{"formula": "layered hexagonal AlN alloyed with La (16.7% of the cation sublattice), flat layers imposed", "case": "epitaxially strained to the (0001) plane of the wurtzite phase at +2% biaxial strain, single Al40La8N48 SQS", "xc": "r2SCAN", "remark": "not checked against measurements", "energy relative to the wurtzite film [meV per formula unit]": 349.1}
{"formula": "layered hexagonal (held flat) AlN with Y on 16.7% of the cation sites", "case": "clamped to the wurtzite phase's (0001) plane at -1% biaxial strain, one quasi-random Al40Y8N48 cell", "xc": "LDA", "remark": "not checked against measurements", "energy relative to the wurtzite film [meV per formula unit]": 435.0}
{"formula": "layered hexagonal GaN alloyed with Sc (16.7% of the cation sublattice), flat layers imposed", "case": "epitaxially strained to the (0001) plane of the wurtzite phase at +2% biaxial strain, single Ga40Sc8N48 SQS", "xc": "HSE06 on r2SCAN+rVV10 geometries", "remark": "not checked against measurements", "energy relative to the wurtzite film [meV per formula unit]": 355.8}
{"formula": "GaN with the flat-layer hexagonal structure, held unbuckled", "case": "lattice-matched in plane to wurtzite (0001), biaxially strained by -1%", "xc": "PBEsol", "remark": "not checked against measurements", "energy relative to the wurtzite film [meV per formula unit]": 612.7}
{"formula": "layered hexagonal Al0.67Sc0.33N alloyed with B (16.7% of the cation sublattice), flat layers imposed", "case": "epitaxially strained to the (0001) plane of the wurtzite phase at +3% biaxial strain, single Al24Sc16B8N48 SQS", "xc": "r2SCAN", "remark": "not checked against measurements", "energy relative to the wurtzite film [meV per formula unit]": 166.0}
{"formula": "layered hexagonal Al0.75Sc0.25N alloyed with Ga (8.33% of the cation sublattice), flat layers imposed", "case": "epitaxially strained to the (0001) plane of the wurtzite phase at +3% biaxial strain, single Al32Sc12Ga4N48 SQS", "xc": "r2SCAN", "remark": "not checked against measurements", "energy relative to the wurtzite film [meV per formula unit]": 136.3}
{"formula": "layered hexagonal GaN alloyed with Gd (8.33% of the cation sublattice), flat layers imposed", "case": "epitaxially strained to the (0001) plane of the wurtzite phase at +1% biaxial strain, single Ga44Gd4N48 SQS", "xc": "LDA", "remark": "not checked against measurements", "energy relative to the wurtzite film [meV per formula unit]": 463.6}
{"formula": "layered hexagonal GaN alloyed with Sc (33.3% of the cation sublattice), flat layers imposed", "case": "epitaxially strained to the (0001) plane of the wurtzite phase at +3% biaxial strain, single Ga32Sc16N48 SQS", "xc": "HSE06 on r2SCAN+rVV10 geometries", "remark": "not checked against measurements", "energy relative to the wurtzite film [meV per formula unit]": 186.3}
{"formula": "layered hexagonal (held flat) GaN with Lu on 16.7% of the cation sites", "case": "clamped to the wurtzite phase's (0001) plane at +3% biaxial strain, one quasi-random Ga40Lu8N48 cell", "xc": "r2SCAN+rVV10", "remark": "not checked against measurements", "energy relative to the wurtzite film [meV per formula unit]": 315.7}
{"formula": "layered hexagonal GaN alloyed with In (33.3% of the cation sublattice), flat layers imposed", "case": "epitaxially strained to the (0001) plane of the wurtzite phase at 0% biaxial strain, single Ga32In16N48 SQS", "xc": "LDA", "remark": "not checked against measurements", "energy relative to the wurtzite film [meV per formula unit]": 524.3}
{"formula": "layered hexagonal Al0.67Sc0.33N alloyed with La (16.7% of the cation sublattice), flat layers imposed", "case": "epitaxially strained to the (0001) plane of the wurtzite phase at +3% biaxial strain, single Al24Sc16La8N48 SQS", "xc": "HSE06 on r2SCAN+rVV10 geometries", "remark": "not checked against measurements", "energy relative to the wurtzite film [meV per formula unit]": 145.2}
{"formula": "layered hexagonal Al0.67Sc0.33N alloyed with B (8.33% of the cation sublattice), flat layers imposed", "case": "epitaxially strained to the (0001) plane of the wurtzite phase at +3% biaxial strain, single Al28Sc16B4N48 SQS", "xc": "r2SCAN", "remark": "not checked against measurements", "energy relative to the wurtzite film [meV per formula unit]": 125.0}
{"formula": "layered hexagonal ZnO alloyed with Mg (16.7% of the cation sublattice), flat layers imposed", "case": "epitaxially strained to the (0001) plane of the wurtzite phase at +1% biaxial strain, single Zn40Mg8O48 SQS", "xc": "r2SCAN", "remark": "not checked against measurements", "energy relative to the wurtzite film [meV per formula unit]": 175.4}
{"formula": "layered hexagonal (held flat) ZnO", "case": "clamped to the wurtzite phase's (0001) plane at +2% biaxial strain", "xc": "RPA@r2SCAN on r2SCAN+rVV10 geometries", "remark": "not checked against measurements", "energy relative to the wurtzite film [meV per formula unit]": 172.6}
{"formula": "layered hexagonal GaN alloyed with Y (33.3% of the cation sublattice), flat layers imposed", "case": "epitaxially strained to the (0001) plane of the wurtzite phase at 0% biaxial strain, single Ga32Y16N48 SQS", "xc": "r2SCAN", "remark": "not checked against measurements", "energy relative to the wurtzite film [meV per formula unit]": 323.5}
{"formula": "layered hexagonal ZnO alloyed with Mg (66.7% of the cation sublattice), flat layers imposed", "case": "epitaxially strained to the (0001) plane of the wurtzite phase at 0% biaxial strain, single Mg32Zn16O48 SQS", "xc": "PBEsol", "remark": "not checked against measurements", "energy relative to the wurtzite film [meV per formula unit]": 136.1}